DFT results

the reaction cyclo[CH2CH2CH2CH2CH2]* → cyclo[CH2CH2CH2CH2CH]* + H* on Ni(111) was studied in harmonic transition-state theory on RPBE//rev-vdW-DF2 (remark: the reactant is unbound in this method, so this means little), where its lg(k_fwd/s⁻¹) at 200 °C equals 2.5, its lg(k_fwd/s⁻¹) at 300 °C equals 4.2 and its lg(k_fwd/s⁻¹) at 400 °C equals 5.4.
Within harmonic transition-state theory on r2SCAN+rVV10//rev-vdW-DF2, surface dissociation of OH* to H* + O* on Mo(110) precovered by oxygen (10.7 atoms nm⁻²) (1.12 nm² surface supercell) (remark: the same calculation in rev-vdW-DF2 missed its lab check on clean surfaces' barriers; the layer has a lower arrangement that the search missed) is found to have a lg(k_fwd/s⁻¹) at 200 °C of 0.9, a lg(k_fwd/s⁻¹) at 300 °C of 3.0 and a lg(k_fwd/s⁻¹) at 400 °C of 4.6.
the reaction SiClI2* → SiI2* + Cl* on Si-terminated C54-TiSi2(111) was studied in harmonic transition-state theory on optB88-vdW//rev-vdW-DF2 (remark: the same calculation in rev-vdW-DF2 missed its lab check on barriers), where its lg(k_fwd/s⁻¹) at 200 °C equals 10.2, its lg(k_fwd/s⁻¹) at 300 °C equals 10.6, its lg(k_fwd/s⁻¹) at 400 °C equals 10.9 and its base-10 logarithm of the per-site reverse rate constant in s⁻¹ at 300 °C and unit coverages equals 11.3.
Within harmonic transition-state theory on rev-vdW-DF2, the reaction NH2N* → NH2* + N* on Ru(10-15) (remark: this method missed its lab check on barriers) is found to have a lg(k_fwd/s⁻¹) at 200 °C of 10.9, a lg(k_fwd/s⁻¹) at 300 °C of 11.3, a lg(k_fwd/s⁻¹) at 400 °C of 11.6 and a base-10 logarithm of the per-site reverse rate constant in s⁻¹ at 300 °C and unit coverages of -7.0.
Within harmonic transition-state theory on RPBE//rev-vdW-DF2, the reaction SiI* → I* + Si* on Ni/Si-terminated NiSi(010) (axes b < a < c) (remark: the saddle is mainly another motion than the bond's breaking) is found to have a lg(k_fwd/s⁻¹) at 200 °C of 8.0, a lg(k_fwd/s⁻¹) at 300 °C of 8.8, a lg(k_fwd/s⁻¹) at 400 °C of 9.4 and a base-10 logarithm of the per-site reverse rate constant in s⁻¹ at 300 °C and unit coverages of 9.6.
Within harmonic transition-state theory on RPBE//rev-vdW-DF2, CCHCHCH(C)O(a) → CHCHC(a) + CCHO(a) on the iridium (211) surface is found to have a lg(k_fwd/s⁻¹) at 200 °C of 6.8, a lg(k_fwd/s⁻¹) at 300 °C of 8.0, a lg(k_fwd/s⁻¹) at 400 °C of 8.9 and a base-10 logarithm of the per-site reverse rate constant in s⁻¹ at 300 °C and unit coverages of 0.0.
Within harmonic transition-state theory on RPBE//rev-vdW-DF2, the reaction RhCp(CO)2* → Rh(cyclo[CCHCHCHCH])(CO)2* + H* on Rh(111) precovered with 5.7 CO per nm² (1.57 nm² cell) (remark: the barrier may be too high, as the path starts above the reactants' lowest state) is found to have a lg(k_fwd/s⁻¹) at 200 °C of -0.5, a lg(k_fwd/s⁻¹) at 300 °C of 1.8, a lg(k_fwd/s⁻¹) at 400 °C of 3.4, a base-10 logarithm of the per-site reverse rate constant in s⁻¹ at 300 °C and unit coverages of 4.0 and a log10(reaction probability per collision from the gas) at 300 °C, site blocking by the layer ignored of -7.8.
Within harmonic transition-state theory on RPBE//rev-vdW-DF2, the surface reaction MoO(NH)Cl(ads) → MoONCl(ads) + H(ads) on the Mo/N-terminated (001) plane of β-Mo2N is found to have a lg(k_fwd/s⁻¹) at 200 °C of 4.3, a lg(k_fwd/s⁻¹) at 300 °C of 5.9, a lg(k_fwd/s⁻¹) at 400 °C of 7.0 and a base-10 logarithm of the per-site reverse rate constant in s⁻¹ at 300 °C and unit coverages of 2.0.
the reaction Si3H8* + Cl* → SiH3SiH2SiH2* + HCl* on Si-terminated Mo3Si(110) was studied in harmonic transition-state theory on r2SCAN+rVV10//rev-vdW-DF2 (remark: the same calculation in rev-vdW-DF2 missed its lab check on barriers), where its common logarithm of the rate constant of the forward reaction in s⁻¹ per site, at 200 °C and unit coverages equals 1.4, its common logarithm of the rate constant of the forward reaction in s⁻¹ per site, at 300 °C and unit coverages equals 3.4 and its common logarithm of the rate constant of the forward reaction in s⁻¹ per site, at 400 °C and unit coverages equals 4.8.
Al(C2H5)2F(a) → Al(C2H5)F(a) + C2H5(a) at the Al-terminated RuAl(100) surface was studied in harmonic transition-state theory on optB88-vdW//rev-vdW-DF2 (remark: the same calculation in rev-vdW-DF2 missed its lab check on barriers), where its lg(k_fwd/s⁻¹) at 200 °C equals 4.3, its lg(k_fwd/s⁻¹) at 300 °C equals 5.8, its lg(k_fwd/s⁻¹) at 400 °C equals 6.8, its base-10 logarithm of the per-site reverse rate constant in s⁻¹ at 300 °C and unit coverages equals 8.3 and its log10 of the probability of reaction per surface impingement from the gas at 300 °C equals 0.0.
the surface reaction NH2* → NH* + H* on the Si-terminated MnP-type RhSi(011) surface (axes b < a < c) was studied in harmonic transition-state theory on RPBE//rev-vdW-DF2, where its lg(k_fwd/s⁻¹) at 200 °C equals -7.0, its lg(k_fwd/s⁻¹) at 300 °C equals -3.7, its lg(k_fwd/s⁻¹) at 400 °C equals -1.3 and its base-10 logarithm of the per-site reverse rate constant in s⁻¹ at 300 °C and unit coverages equals 8.4.
Within harmonic transition-state theory on RPBE//rev-vdW-DF2, the reaction AlH(CH3)2Cl* → Al(CH3)2Cl* + H* on Al-terminated Al3Ti(110) (remark: no saddle was found on the path) is found to have a lg(k_fwd/s⁻¹) at 200 °C of 12.3, a lg(k_fwd/s⁻¹) at 300 °C of 12.7 and a lg(k_fwd/s⁻¹) at 400 °C of 12.9.